DFT results

When a neutral O vacancy (site 2 of 2) in NaCoNi2O6 in C2/m (30-atom cell, from the pure elements) is calculated with r2SCAN, the ΔEf is 2.5 eV. When neutral Nb_Ta in Ta2Nb5 in C2/m, monoclinic (28-atom cell, Nb-rich) is calculated with mBEEF (remark: doubtful: it includes the strain energy of another functional's geometry), the ΔEf is 0.0 eV. When neutral Va_O (site 6 of 6) in Cd3InAlO6 in R3m, rhombohedral (33-atom cell, from the pure elements) is calculated with r²SCAN+D3(BJ) (remark: doubtful: it includes the strain energy of another functional's geometry), the ΔEf is 3.9 eV. When neutral As_i in Te3As4 in C2/m, monoclinic (42-atom cell, As-rich) is calculated with vdW-DF2 (remark: doubtful: it includes the strain energy of another functional's geometry), the ΔEf is 3.6 eV. When neutral Va_Au in AuCuSi in F-43m, cubic (24-atom cell, from the pure elements) is calculated with SevenNet-0 (machine-learned potential), the ΔEf is 1.0 eV. When neutral In_Mg in Mg2HfIn in P4/mmm, tetragonal (32-atom cell, from the pure elements) is calculated with PBEsol, the ΔEf is -0.5 eV. We ran PBEsol on neutral Sb_Sr (site 1 of 2) in Sr8BiSb5 in I-4, tetragonal (28-atom cell, from the pure elements) and found that its ΔEf is 1.8 eV. We ran mBEEF on a neutral V-on-Mo antisite in V2MoAu in P4/mmm (32-atom cell, from the pure elements) (remark: doubtful: it includes the strain energy of another functional's geometry) and found that its ΔEf is 0.0 eV. When neutral Cu_i in Tl2O in R-3m, rhombohedral (24-atom cell, O-rich) is calculated with SevenNet-0 (machine-learned potential) (remark: doubtful: it includes the strain energy of another functional's geometry), the ΔEf is 0.9 eV. We ran r2SCAN on neutral Se_Pb (site 4 of 6) in Pb6SnSe4Te3 in Cm, monoclinic (42-atom cell, from the pure elements) and found that its ΔEf is 2.4 eV. We ran r2SCAN on neutral S_Se in CdZn3S3Se in Cm, monoclinic (32-atom cell, from the pure elements) and found that its ΔEf is -0.2 eV. We ran MACE-MPA-0 (machine-learned potential) on a neutral As-on-Ga antisite (site 2 of 7) in Ga7P2As4Sb in Cm (42-atom cell, from the pure elements) and found that its ΔEf is 1.5 eV. When a neutral Hf-on-Bi antisite in MgHfNi2Bi2 in Fdd2 (24-atom cell, from the pure elements) is calculated with PET-OMat-S+D3(BJ) (machine-learned potential), the ΔEf is 1.5 eV. When a neutral Ti-on-Rh antisite (next to 4 Rh and 8 Ti) in Ti2TaRh3 in P4/mmm (24-atom cell, from the pure elements) is calculated with r2SCAN, the ΔEf is 1.5 eV. When neutral In_i in In2NP in Pmm2, orthorhombic (24-atom cell, from the pure elements) is calculated with PBEsol, the ΔEf is 2.4 eV. When neutral Va_C (next to 2 Nb) in Y2Nb2C3 in P-1, triclinic (35-atom cell, from the pure elements) is calculated with MACE-MPA-0 (machine-learned potential), the ΔEf is 1.4 eV.